RuSn2 [I4/mcm]; r²SCAN; electronic density of states near the Fermi level (within about 0.4 eV): 0.628 states/eV per atom
Au3InBiSb [Cmmm, no. 65], SL with (m, n) = (1, 1); GGA-PBEsol; electronic density of states near the Fermi level (within about 0.4 eV): 0.459 states/eV per atom
ordered TaVGe0.5Si0.5 [P4mm, no. 99]; DFT-LDA; electronic density of states near the Fermi level (within about 0.4 eV): 0.587 states/eV per atom
NbSeS [P3m1, no. 156], SL with (m, n) = (3, 3); vdW-DF; electronic density of states near the Fermi level (within about 0.4 eV): 0.560 states/eV per atom
La2Lu2SiGeO [P4/mmm], 2 + 2 superlattice; HSE12s; electronic density of states near the Fermi level (within about 0.4 eV): 0.622 states/eV per atom
ordered Ta0.5Nb0.5Au4Ag [P4/mmm, no. 123], SL with (m, n) = (1, 1); AM05; electronic density of states near the Fermi level (within about 0.4 eV): 0.477 states/eV per atom
RhAuCd2In2 [P4/mmm], 4 + 4 superlattice; r²SCAN; electronic density of states near the Fermi level (within about 0.4 eV): 0.405 states/eV per atom
VCoSi2 [P4/nmm, no. 129]; r²SCAN; electronic density of states near the Fermi level (within about 0.4 eV): 0.628 states/eV per atom
Ti2Pt3 [Cmcm]; HSE; electronic density of states near the Fermi level (within about 0.4 eV): 0.427 states/eV per atom
Hf3Nb3Sn2 [R32], 1 + 1 superlattice; BLYP; electronic density of states near the Fermi level (within about 0.4 eV): 1.287 states/eV per atom
Hf2CuPd [P21/m, no. 11], SL with (m, n) = (2, 2); r²SCAN; electronic density of states near the Fermi level (within about 0.4 eV): 0.507 states/eV per atom
δ-WN [P-6m2, no. 187]; HSE; electronic density of states near the Fermi level (within about 0.4 eV): 0.428 states/eV per atom
Heusler FeCo2Ge [Fm-3m, no. 225]; BLYP; electronic density of states near the Fermi level (within about 0.4 eV): 1.196 states/eV per atom; spin polarization near the Fermi level: -67.45 %; highest spin moment of any atom: 2.738 Bohr magnetons
Zr6Ga2CN [Amm2, no. 38], SL with (m, n) = (2, 2); r²SCAN; electronic density of states near the Fermi level (within about 0.4 eV): 0.579 states/eV per atom
ordered Mg0.5Cd0.5GeP2 [R3m, no. 160], SL with (m, n) = (1, 1); r²SCAN; electronic density of states near the Fermi level (within about 0.4 eV): 0.176 states/eV per atom
Ba2AgIrS4 [Amm2], 2 + 2 superlattice; GGA-PBEsol; electronic density of states near the Fermi level (within about 0.4 eV): 0.473 states/eV per atom; G_Hill: 21.41 GPa; E_Hill: 55.65 GPa; isotropic Poisson ratio (VRH): 0.300; longitudinal wave speed c_L in a polycrystal: 3.560 km/s; transverse sound velocity v_t of the polycrystalline aggregate: 1.904 km/s